When a Zn atom (bonded to 4 O; 3.79 Å from the defect) at an O vacancy holding two H (charge +2; as one H on metal and a hydroxyl; the missing O was bonded to 2 In and 2 Ga; nearest metals Ga at 1.8 Å, In at 2.0 Å, Ga at 2.4 Å, In at 2.6 Å and In at 3.7 Å) in a-InGaZnO$_{4}$ (cooling rate 270 K/ps) is calculated with LAK on r2SCAN geometries (remark: such values missed their lab check; a learned potential made the glass), the ⁶⁷Zn NQCC (C_Q) is 18.0 MHz.

We ran r²SCAN on a Zn atom (bonded to 4 O; 2.49 Å from the defect) at interstitial H (charge +1; as a hydroxyl; nearest metals Zn at 2.5 Å, Zn at 2.5 Å, In at 2.8 Å, In at 2.9 Å and In at 3.1 Å) in amorphous In-Zn oxide (In:Zn = 1:1) (remark: such values missed their lab check; a learned potential made the glass) and found that its ⁶⁷Zn NQCC (C_Q) is 20.2 MHz and its asymmetry parameter of the nuclear quadrupole interaction is 0.22.

We ran HSE06 on r2SCAN geometries on a Zn atom (bonded to 4 O; 3.55 Å from the defect) at an O vacancy (charge +2; the missing O was bonded to 2 In and 2 Zn; nearest metals Zn at 1.8 Å, In at 2.3 Å, Zn at 2.9 Å, In at 2.9 Å and Zn at 3.2 Å) in a-In–Ga–Zn–O with cation ratio In:Ga:Zn = 2:1:2 (remark: such values missed their lab check; a learned potential made the glass; the sign means little, as η is near 1) and found that its ⁶⁷Zn NQCC (C_Q) is -15.6 MHz.

We ran LAK on r2SCAN geometries on a Zn atom (bonded to 4 O; 3.57 Å from the defect) at an O vacancy holding one H (charge -1; as H on metal; the missing O was bonded to 1 In, 1 Ga and 1 Zn; nearest metals Ga at 2.0 Å, In at 2.1 Å, Zn at 2.4 Å, In at 3.2 Å and Zn at 3.5 Å) in a-In–Ga–Zn–O with cation ratio In:Ga:Zn = 1:1:4 (remark: such values missed their lab check; a learned potential made the glass; it may ionize in a larger cell; metals trap two of the electrons, and in HSE06 such forms are almost never as stable as charge +1) and found that its ⁶⁷Zn NQCC (C_Q) is -9.5 MHz.